Relaxed structures from a DFT study of C on Si's site near the interface of nitrided SiO2 on 4H-SiC(11-20)

They can include metastable forms and reference structures, such as a clean host or a free molecule. Learned potentials proposed many of the starting structures, and made any amorphous part.

A periodic cell (C69H4N12O60Si106, charge -1, net moment 1 μB), relaxed in r2SCAN:
251
Lattice="10.6618 0 0 0 10.0772 0 0.2082 1.0451 27.3764" pbc="T T T"
Si 2.615 0.182 0.606
C 2.704 2.144 0.564
Si 0.929 2.895 0.645
Si 7.997 0.416 0.73
Si 9.932 5.4 0.694
Si 6.175 7.831 0.715
C 6.282 9.705 0.698
Si 6.249 2.868 0.787
Si 4.567 5.3 0.785
Si 0.915 7.853 0.784
N 7.836 2.167 0.907
N 6.193 4.622 0.897
N 0.857 4.658 0.858
N 4.6 7.053 0.907
N 9.987 7.151 0.902
N 0.985 9.617 0.85
C 0.022 2.142 2.135
C 8.914 4.684 2.13
C 7.18 7.187 2.149
C 3.598 9.673 2.128
Si 0.056 0.252 2.177
Si 5.354 0.279 2.2
C 5.328 2.162 2.244
Si 3.564 2.759 2.21
Si 8.892 2.794 2.182
C 3.562 4.656 2.223
Si 1.798 5.286 2.216
Si 7.143 5.3 2.204
C 1.85 7.167 2.23
Si 3.62 7.766 2.217
Si 8.957 7.814 2.191
C 8.941 9.716 2.153
Si 2.698 0.231 3.719
Si 8.048 0.27 3.733
C 2.676 2.131 3.73
Si 0.9 2.766 3.732
Si 9.803 5.301 3.744
Si 6.268 7.817 3.733
C 0.918 9.7 3.741
C 6.263 9.71 3.722
C 8.046 2.175 3.752
Si 6.252 2.786 3.768
C 0.916 4.657 3.755
C 6.264 4.677 3.759
Si 4.472 5.289 3.772
C 4.482 7.19 3.772
C 9.807 7.199 3.759
Si 0.93 7.807 3.773
Si 0.04 0.249 5.29
Si 5.37 0.258 5.272
C 10.696 2.145 5.278
C 5.364 2.156 5.29
Si 3.581 2.767 5.285
Si 8.925 2.784 5.302
C 3.586 4.656 5.297
C 8.928 4.681 5.292
Si 1.8 5.284 5.305
Si 7.15 5.304 5.291
C 1.784 7.18 5.32
C 7.149 7.195 5.252
Si 3.585 7.806 5.311
Si 8.913 7.83 5.299
C 3.591 9.697 5.265
C 8.925 9.711 5.256
C 2.699 2.143 6.825
C 8.04 2.14 6.828
Si 0.913 2.76 6.832
Si 6.269 2.78 6.83
C 0.912 4.666 6.836
C 6.281 4.677 6.835
Si 4.497 5.288 6.834
C 4.503 7.182 6.826
Si 6.285 7.824 6.798
C 0.935 9.688 6.826
C 6.256 9.706 6.793
Si 2.705 10.322 6.825
Si 8.037 10.312 6.804
Si 9.791 5.337 6.872
C 9.688 7.28 6.932
Si 0.883 7.808 6.883
C 8.726 7.961 7.983
C 7.336 7.275 8.274
C 8.903 9.506 8.285
Si 5.388 10.321 8.344
C 5.381 2.14 8.351
C 10.692 2.086 8.36
Si 3.604 2.76 8.368
Si 8.938 2.754 8.37
C 3.612 4.647 8.361
C 8.954 4.637 8.381
Si 1.829 5.278 8.37
Si 7.226 5.333 8.354
C 1.845 7.169 8.366
Si 3.619 7.796 8.367
C 3.611 9.687 8.354
Si 10.686 10.244 8.375
C 2.722 2.117 9.91
C 8.062 2.086 9.89
Si 0.937 2.727 9.898
Si 6.292 2.757 9.876
C 0.959 4.605 9.891
C 6.305 4.661 9.879
Si 4.527 5.277 9.887
Si 9.856 5.302 9.924
C 4.573 7.172 9.876
Si 0.944 7.755 9.918
Si 6.372 7.803 9.854
C 0.956 9.659 9.922
C 6.289 9.681 9.869
Si 8.081 10.243 9.869
Si 2.725 10.298 9.906
C 9.941 7.095 10.02
C 5.405 2.142 11.412
C 10.719 2.104 11.441
Si 3.612 2.755 11.444
C 3.645 4.645 11.427
C 8.936 4.603 11.449
Si 1.853 5.258 11.415
Si 7.182 5.276 11.428
C 1.918 7.162 11.422
C 7.215 7.17 11.41
Si 3.683 7.785 11.439
Si 9.024 7.757 11.408
C 3.637 9.685 11.447
C 8.96 9.661 11.436
Si 5.422 10.314 11.401
Si 8.935 2.718 11.451
Si 10.73 10.282 11.466
Si 9.863 5.271 12.948
C 6.314 9.678 12.944
C 2.686 2.129 13.03
C 8.037 2.101 13.037
Si 0.909 2.707 12.999
Si 6.275 2.758 12.97
C 0.953 4.61 12.97
C 6.288 4.646 13.012
Si 4.507 5.277 12.987
C 4.594 7.158 13.015
C 9.917 7.155 12.999
Si 1.027 7.764 12.967
Si 6.356 7.781 12.962
Si 2.725 10.319 12.992
Si 8.094 10.274 12.996
C 0.973 9.658 13.075
N 2.045 7.091 14.248
N 10.597 1.99 14.323
N 5.244 2.128 14.251
N 3.514 4.612 14.308
N 7.348 7.125 14.277
Si 1.901 5.357 14.401
Si 8.965 7.799 14.449
N 9.028 9.566 14.352
Si 5.367 10.441 14.355
Si 9.01 2.746 14.526
Si 3.662 2.86 14.452
C 9.016 4.648 14.547
Si 7.263 5.367 14.455
Si 3.619 7.805 14.468
C 3.673 9.671 14.473
Si 10.617 10.313 14.55
H 3.161 10.026 15.377
O 6.357 10.1 15.581
O 0.935 5.143 15.726
H 8.433 2.248 15.797
O 6.478 4.923 15.806
O 9.638 7.092 15.789
Si 9.993 5.482 15.911
O 4.208 7.318 15.911
O 3.16 2.51 15.989
O 0.454 9.888 16.083
O 4.165 4.675 17.131
Si 5.751 5.041 17.22
Si 6.412 10.006 17.157
Si 3.346 3.31 17.399
O 9.563 5.019 17.412
Si 4.658 7.588 17.43
O 5.163 9.109 17.645
O 7.796 9.333 17.586
Si 0.54 9.965 17.708
O 6.433 1.401 17.778
O 5.852 6.551 17.778
O 0.395 1.435 18.134
O 1.915 3.564 18.082
O 6.416 3.99 18.249
O 1.966 9.432 18.266
O 4.23 2.488 18.498
O 3.445 7.335 18.473
O 10.096 9.139 18.582
Si 5.837 2.555 18.705
Si 0.959 2.651 19.014
Si 9.888 5.008 18.987
Si 8.539 9.273 19.008
O 0.443 6.039 19.317
Si 2.754 8.508 19.338
O 10.345 3.531 19.467
O 7.895 8.013 19.79
O 8.63 5.48 19.91
O 8.271 10.575 19.952
O 3.94 9.327 20.069
O 6.305 2.319 20.22
O 1.83 2.142 20.276
O 1.794 7.907 20.501
Si 0.665 6.787 20.739
Si 8.437 6.856 20.764
Si 7.209 1.199 20.961
O 9.903 7.399 21.23
Si 4.561 9.781 21.483
O 6.147 10.145 21.466
Si 2.352 1.83 21.756
O 3.75 1.041 21.866
O 1.039 5.716 21.904
O 7.464 6.625 22.026
O 8.056 1.966 22.115
O 1.174 0.97 22.475
O 4.298 8.582 22.535
O 2.638 3.169 22.629
O 9.677 4.125 22.641
O 6.997 4.222 22.933
Si 8.322 3.283 23.032
Si 0.176 5.164 23.165
Si 6.837 5.801 23.288
O 5.299 6.309 23.553
Si 4.931 7.886 23.845
O 10.173 6.374 23.975
O 6.384 8.536 24.055
Si 1.015 10.844 24.073
Si 2.308 3.396 24.199
O 1.194 4.548 24.248
O 10.125 10.727 24.435
O 1.899 9.587 24.528
O 8.58 2.796 24.562
O 7.686 5.987 24.663
O 1.639 2.062 24.82
O 8.873 8.267 25.048
O 7.551 10.532 25
O 3.592 3.755 25.09
Si 9.09 6.668 25.121
O 3.995 8.227 25.135
Si 8.884 1.342 25.192
Si 7.419 8.945 25.2
Si 2.838 9.177 25.781
Si 4.027 4.006 26.628
O 9.525 6.135 26.583
O 6.884 8.415 26.62
O 3.378 10.502 26.614
O 9.151 1.329 26.776
O 5.581 3.49 26.829
H 0.397 3.633 26.782
O 4.095 5.635 26.846
O 1.872 8.377 26.803
H 5.952 11.098 27.184

A periodic cell (C69H4N12O60Si106, charge +1, net moment 1 μB), relaxed in r2SCAN:
251
Lattice="10.6618 0 0 0 10.0772 0 0.2082 1.0451 27.3764" pbc="T T T"
Si 2.632 0.174 0.595
C 2.722 2.135 0.563
Si 0.947 2.887 0.633
Si 8.018 0.405 0.727
Si 9.945 5.392 0.693
Si 6.199 7.819 0.713
C 6.305 9.693 0.706
Si 6.267 2.858 0.783
Si 4.587 5.29 0.777
Si 0.932 7.848 0.783
N 7.852 2.155 0.923
N 0.87 4.648 0.863
N 6.21 4.61 0.906
N 4.625 7.041 0.918
N 10.009 7.14 0.944
N 1.003 9.609 0.861
C 0.039 2.133 2.137
C 8.931 4.675 2.143
C 3.618 9.663 2.131
Si 0.073 0.246 2.171
Si 5.375 0.268 2.197
C 5.346 2.15 2.25
Si 3.58 2.747 2.198
Si 8.911 2.785 2.182
C 3.579 4.645 2.223
Si 1.816 5.277 2.206
Si 7.161 5.288 2.204
C 1.871 7.158 2.237
C 7.201 7.175 2.167
Si 3.643 7.758 2.21
Si 8.973 7.805 2.213
C 8.961 9.706 2.169
Si 2.721 0.223 3.706
Si 8.067 0.259 3.733
C 2.692 2.12 3.728
Si 0.917 2.756 3.718
Si 9.818 5.286 3.744
Si 6.296 7.802 3.734
C 0.94 9.691 3.746
C 6.288 9.693 3.732
C 8.064 2.163 3.766
Si 6.267 2.771 3.764
C 0.929 4.648 3.756
C 6.28 4.664 3.768
Si 4.487 5.276 3.762
C 4.51 7.177 3.776
C 9.827 7.186 3.812
Si 0.95 7.8 3.762
Si 0.065 0.248 5.276
Si 5.397 0.239 5.267
C 0.05 2.138 5.279
C 5.376 2.128 5.29
Si 3.595 2.752 5.271
Si 8.94 2.761 5.307
C 3.592 4.641 5.293
C 8.94 4.674 5.308
Si 1.814 5.269 5.289
Si 7.157 5.28 5.296
C 1.814 7.17 5.306
C 7.175 7.176 5.287
Si 3.61 7.8 5.291
Si 8.934 7.827 5.341
C 3.615 9.686 5.268
C 8.951 9.695 5.274
C 2.71 2.14 6.822
C 8.055 2.09 6.847
Si 6.268 2.733 6.823
Si 0.931 2.76 6.815
C 6.266 4.621 6.82
C 0.923 4.661 6.837
Si 4.492 5.263 6.822
C 4.492 7.163 6.825
Si 0.976 7.823 6.845
Si 6.267 7.801 6.794
C 0.958 9.693 6.826
C 6.283 9.677 6.815
Si 2.736 10.326 6.811
Si 8.074 10.256 6.818
Si 9.81 5.307 6.871
C 9.758 7.276 7.036
C 6.991 7.1 8.343
Si 5.393 10.313 8.348
C 5.375 2.124 8.354
C 10.699 2.116 8.358
Si 8.927 2.739 8.367
Si 3.602 2.757 8.364
C 3.605 4.644 8.361
C 8.913 4.63 8.356
Si 7.136 5.245 8.358
Si 1.836 5.277 8.358
C 1.851 7.175 8.352
Si 3.629 7.798 8.364
C 9.334 7.937 8.355
C 8.998 9.451 8.356
C 3.614 9.687 8.358
Si 0.099 10.306 8.371
C 9.765 7.274 9.672
Si 9.806 5.301 9.842
C 2.707 2.141 9.91
C 8.052 2.088 9.889
Si 6.265 2.735 9.889
Si 0.925 2.756 9.903
C 6.267 4.623 9.901
C 0.922 4.658 9.881
Si 4.496 5.267 9.897
C 4.499 7.168 9.905
Si 0.983 7.82 9.865
Si 6.275 7.801 9.896
C 0.96 9.691 9.922
C 6.286 9.678 9.873
Si 2.739 10.325 9.91
Si 8.077 10.255 9.895
C 5.38 2.14 11.419
C 10.707 2.131 11.437
Si 8.925 2.742 11.442
C 3.611 4.655 11.429
C 8.927 4.659 11.408
Si 1.824 5.262 11.422
Si 7.147 5.281 11.427
C 1.827 7.171 11.393
C 7.18 7.18 11.397
Si 3.625 7.8 11.445
Si 8.951 7.826 11.359
C 8.949 9.696 11.439
Si 5.405 10.321 11.415
Si 3.591 2.764 11.458
C 3.616 9.694 11.451
Si 10.726 10.315 11.482
Si 9.843 5.284 12.933
C 9.884 7.171 12.88
C 6.299 9.692 12.946
C 2.668 2.145 13.037
C 8.024 2.135 13.023
Si 0.893 2.722 13.012
Si 6.251 2.772 12.975
C 0.928 4.625 12.963
C 6.266 4.662 13.003
Si 4.479 5.288 12.992
C 4.55 7.172 13.002
Si 0.99 7.792 12.957
Si 6.32 7.799 12.967
Si 2.711 10.339 13.008
Si 8.072 10.306 13.007
C 0.955 9.678 13.071
N 5.228 2.142 14.25
N 2.011 7.104 14.213
N 10.574 2.005 14.317
N 3.491 4.625 14.301
N 7.328 7.137 14.253
N 9.017 9.579 14.327
Si 1.883 5.369 14.401
Si 8.939 7.819 14.391
Si 5.354 10.455 14.375
Si 8.993 2.772 14.528
Si 3.646 2.873 14.475
C 9.001 4.675 14.523
Si 7.241 5.379 14.458
Si 3.587 7.821 14.475
C 3.655 9.686 14.479
Si 10.603 10.329 14.569
H 3.147 10.04 15.387
O 6.364 10.113 15.575
O 0.922 5.148 15.715
O 9.679 7.118 15.678
H 8.402 2.279 15.79
O 6.458 4.929 15.793
Si 9.985 5.507 15.899
O 4.175 7.303 15.892
O 3.145 2.518 15.995
O 0.446 9.891 16.076
O 4.154 4.675 17.112
Si 5.736 5.043 17.222
Si 6.391 10.008 17.163
Si 3.331 3.319 17.419
O 9.527 5.092 17.39
Si 4.628 7.585 17.42
O 5.121 9.113 17.594
O 7.766 9.327 17.592
Si 0.533 9.967 17.719
O 6.397 1.406 17.766
O 5.838 6.561 17.751
O 0.388 1.443 18.107
O 1.892 3.577 18.073
O 6.409 3.99 18.235
O 1.957 9.433 18.267
O 3.411 7.323 18.444
O 4.215 2.506 18.514
O 10.075 9.14 18.562
Si 5.826 2.561 18.715
Si 0.927 2.663 19.002
Si 9.858 5.031 18.977
Si 8.523 9.28 19.015
O 0.427 6.038 19.312
Si 2.744 8.495 19.338
O 10.293 3.536 19.407
O 7.883 8.025 19.803
O 8.602 5.495 19.897
O 8.267 10.592 19.941
O 3.959 9.279 20.055
O 6.309 2.328 20.221
O 1.781 2.164 20.274
O 1.783 7.899 20.497
Si 0.656 6.779 20.741
Si 8.425 6.862 20.773
Si 7.207 1.203 20.965
O 9.896 7.394 21.232
Si 4.56 9.772 21.468
O 6.145 10.144 21.454
Si 2.341 1.829 21.739
O 3.736 1.036 21.801
O 1.034 5.703 21.898
O 7.462 6.623 22.039
O 8.052 1.958 22.127
O 1.177 0.96 22.473
O 4.298 8.596 22.548
O 2.648 3.156 22.621
O 9.68 4.112 22.645
O 7 4.217 22.948
Si 8.323 3.275 23.041
Si 0.181 5.148 23.164
Si 6.837 5.795 23.298
O 5.302 6.31 23.562
Si 4.938 7.886 23.845
O 10.183 6.357 23.985
O 6.39 8.538 24.067
Si 1.023 10.837 24.068
Si 2.318 3.383 24.188
O 1.204 4.534 24.246
O 10.136 10.719 24.443
O 1.9 9.575 24.533
O 8.585 2.789 24.574
O 7.687 5.985 24.677
O 1.658 2.049 24.821
O 7.561 10.526 25.039
O 3.604 3.743 25.086
Si 9.096 6.66 25.118
O 4.007 8.217 25.146
O 8.89 8.261 25.055
Si 8.898 1.337 25.197
Si 7.434 8.935 25.202
Si 2.846 9.165 25.772
Si 4.045 3.996 26.612
O 9.529 6.138 26.596
O 6.914 8.394 26.633
O 3.39 10.485 26.622
O 9.179 1.327 26.788
O 5.597 3.477 26.835
H 0.405 3.621 26.78
O 4.112 5.623 26.849
O 1.885 8.367 26.811
H 5.976 11.082 27.188

A periodic cell (C69H4N12O60Si106, charge +1, net moment 1 μB), relaxed in r2SCAN:
251
Lattice="10.6618 0 0 0 10.0772 0 0.2082 1.0451 27.3764" pbc="T T T"
Si 2.623 0.185 0.59
C 2.714 2.146 0.561
Si 0.939 2.898 0.631
Si 8.007 0.418 0.718
Si 9.939 5.402 0.686
Si 6.185 7.833 0.705
C 6.292 9.707 0.699
Si 6.258 2.872 0.778
Si 4.576 5.302 0.775
Si 0.925 7.858 0.778
N 7.843 2.168 0.916
N 6.201 4.623 0.901
N 0.863 4.66 0.862
N 4.613 7.054 0.917
N 10 7.151 0.926
N 0.994 9.62 0.855
C 0.031 2.145 2.135
C 8.923 4.687 2.137
C 3.606 9.676 2.129
Si 0.064 0.257 2.166
Si 5.362 0.283 2.19
C 5.337 2.165 2.246
Si 3.57 2.76 2.196
Si 8.902 2.796 2.175
C 3.57 4.658 2.223
Si 1.807 5.289 2.207
Si 7.152 5.302 2.197
C 1.86 7.17 2.236
C 7.189 7.19 2.158
Si 3.63 7.771 2.208
Si 8.963 7.819 2.19
C 8.95 9.718 2.16
Si 2.708 0.236 3.706
Si 8.054 0.274 3.72
C 2.685 2.134 3.729
Si 0.91 2.768 3.719
Si 9.813 5.293 3.737
Si 6.273 7.819 3.72
C 0.927 9.703 3.742
C 6.273 9.711 3.727
C 8.053 2.175 3.757
Si 6.257 2.787 3.76
C 0.924 4.66 3.758
C 6.269 4.68 3.761
Si 4.476 5.29 3.762
C 4.492 7.192 3.776
C 9.823 7.196 3.784
Si 0.949 7.812 3.765
Si 0.055 0.258 5.275
Si 5.375 0.263 5.26
C 0.04 2.148 5.276
C 5.371 2.157 5.293
Si 3.585 2.77 5.276
Si 8.933 2.777 5.294
C 3.591 4.66 5.299
C 8.928 4.679 5.297
Si 1.807 5.285 5.297
Si 7.151 5.297 5.283
C 1.797 7.184 5.325
C 7.159 7.195 5.264
Si 3.601 7.813 5.303
Si 8.907 7.837 5.274
C 3.6 9.701 5.267
C 8.933 9.708 5.268
C 8.048 2.13 6.84
C 2.7 2.152 6.824
Si 0.915 2.762 6.824
Si 6.266 2.774 6.829
C 0.91 4.676 6.838
C 6.287 4.675 6.835
Si 4.498 5.282 6.831
C 4.522 7.18 6.84
Si 6.281 7.834 6.777
C 0.944 9.697 6.819
C 6.263 9.704 6.802
Si 2.716 10.334 6.814
Si 8.029 10.318 6.784
Si 9.787 5.314 6.861
Si 0.91 7.83 6.866
C 9.685 7.282 6.996
C 8.75 7.945 8.017
Si 7.221 5.311 8.347
C 7.391 7.281 8.3
C 8.917 9.456 8.311
Si 5.379 10.331 8.347
C 5.377 2.145 8.352
C 10.692 2.087 8.36
Si 8.939 2.741 8.376
Si 3.599 2.765 8.367
C 8.952 4.633 8.38
C 3.609 4.653 8.362
Si 1.829 5.276 8.367
C 1.842 7.174 8.357
Si 3.625 7.806 8.364
C 3.608 9.694 8.352
Si 10.71 10.254 8.358
C 2.718 2.126 9.91
C 8.057 2.087 9.892
Si 0.935 2.722 9.905
Si 6.282 2.76 9.878
C 0.955 4.61 9.896
C 6.303 4.672 9.876
Si 9.844 5.233 9.924
Si 4.518 5.28 9.889
C 4.564 7.178 9.872
Si 0.991 7.791 9.9
Si 6.348 7.825 9.867
C 0.948 9.67 9.916
C 6.274 9.691 9.872
Si 2.729 10.313 9.906
Si 8.052 10.253 9.883
C 9.944 7.088 10.043
C 10.714 2.108 11.443
C 5.398 2.151 11.412
C 3.641 4.651 11.426
Si 1.852 5.248 11.429
Si 7.168 5.276 11.437
C 1.891 7.159 11.412
C 7.196 7.174 11.402
Si 3.673 7.793 11.441
Si 8.969 7.793 11.442
C 3.622 9.69 11.446
C 8.949 9.674 11.43
Si 5.407 10.325 11.414
Si 8.928 2.711 11.464
Si 3.604 2.759 11.455
C 8.93 4.605 11.451
Si 10.727 10.292 11.478
C 6.302 9.684 12.944
C 2.681 2.135 13.033
C 8.03 2.109 13.039
Si 0.904 2.707 13.013
Si 6.264 2.763 12.98
C 0.947 4.611 12.973
C 6.282 4.653 13.009
Si 4.497 5.28 12.996
Si 9.857 5.259 12.963
C 4.572 7.163 13.008
C 9.909 7.15 12.959
Si 1.019 7.774 12.971
Si 6.332 7.791 12.972
Si 2.718 10.327 13.005
Si 8.077 10.288 13.011
C 0.963 9.662 13.072
N 5.237 2.132 14.249
N 2.033 7.093 14.233
N 10.587 1.99 14.321
N 3.506 4.615 14.304
N 7.34 7.127 14.259
N 9.024 9.565 14.335
Si 1.897 5.358 14.413
Si 8.949 7.806 14.44
Si 5.361 10.446 14.375
Si 9.004 2.751 14.542
Si 3.656 2.864 14.473
C 9.01 4.654 14.548
Si 7.253 5.367 14.466
Si 3.606 7.811 14.48
C 3.663 9.677 14.477
Si 10.613 10.315 14.569
H 3.153 10.03 15.385
O 6.369 10.098 15.574
O 0.929 5.143 15.725
O 9.658 7.099 15.743
H 8.42 2.249 15.804
O 6.462 4.923 15.8
Si 9.991 5.487 15.925
O 4.202 7.304 15.898
O 3.152 2.511 15.993
O 0.451 9.878 16.078
O 4.158 4.669 17.118
Si 5.741 5.037 17.229
Si 6.406 10.004 17.163
Si 3.338 3.309 17.418
O 9.542 5.045 17.411
Si 4.645 7.584 17.43
O 5.142 9.11 17.611
O 7.785 9.325 17.588
Si 0.539 9.96 17.72
O 6.415 1.405 17.759
O 5.847 6.553 17.764
O 0.389 1.436 18.11
O 1.899 3.564 18.076
O 6.414 3.985 18.242
O 1.966 9.431 18.265
O 4.225 2.491 18.507
O 3.425 7.325 18.452
O 10.087 9.131 18.57
Si 5.835 2.551 18.712
Si 0.94 2.648 19.009
Si 9.87 5.011 18.997
Si 8.533 9.268 19.015
O 0.432 6.031 19.318
Si 2.751 8.497 19.34
O 10.316 3.522 19.441
O 7.888 8.009 19.792
O 8.612 5.479 19.912
O 8.271 10.576 19.946
O 3.957 9.292 20.06
O 6.311 2.313 20.219
O 1.807 2.138 20.269
O 1.787 7.901 20.496
Si 0.66 6.78 20.742
Si 8.43 6.854 20.773
Si 7.211 1.192 20.966
O 9.898 7.393 21.233
Si 4.564 9.77 21.475
O 6.15 10.136 21.461
Si 2.349 1.822 21.743
O 3.746 1.033 21.829
O 1.038 5.707 21.903
O 7.461 6.624 22.038
O 8.056 1.956 22.123
O 1.178 0.96 22.472
O 4.295 8.586 22.545
O 2.643 3.158 22.619
O 9.678 4.117 22.64
O 6.998 4.216 22.942
Si 8.323 3.277 23.033
Si 0.179 5.151 23.163
Si 6.835 5.793 23.294
O 5.3 6.306 23.564
Si 4.935 7.882 23.845
O 10.181 6.361 23.983
O 6.387 8.537 24.062
Si 1.022 10.837 24.067
Si 2.313 3.385 24.185
O 1.198 4.533 24.247
O 10.135 10.719 24.443
O 1.899 9.576 24.532
O 8.585 2.793 24.567
O 7.685 5.983 24.673
O 1.657 2.05 24.821
O 7.559 10.529 25.029
O 3.598 3.75 25.084
Si 9.092 6.661 25.113
O 4.007 8.221 25.147
O 8.884 8.262 25.054
Si 8.895 1.34 25.19
Si 7.43 8.939 25.196
Si 2.846 9.17 25.772
Si 4.036 4.007 26.609
O 9.524 6.138 26.592
O 6.903 8.405 26.628
O 3.386 10.493 26.62
O 9.17 1.335 26.783
O 5.588 3.489 26.832
H 0.397 3.634 26.778
O 4.101 5.634 26.847
O 1.885 8.374 26.813
H 5.964 11.096 27.181
